DFT results

monoclinic NbSnS₃Se in Cm, sheet, 1 monolayer by rVV10 (remark: doubtful: the gap is so narrow that the bands may be crossed or inverted) → calculated band gap Eg 0.12 eV
rhombohedral In₄AlP₃As₂ in R3m, C(P) defect (next to 3 Al and 1 In), 16.7% C-doped by PBEsol → c-axis length 50.93 Å, average distance from the dopant site to its 4 nearest neighbors 2.476 Å, volumetric strain based on volume per atom -2.383 %
tetragonal PtCu in P4mm, (110) slab, 7.7 Å slab by LDA → vacuum work function 5.61 eV
hexagonal diamond Sn in P63/mmc, (10-10) surface, 11.9 Å film, hydrogen-capped by r2SCAN → ionization energy 4.56 eV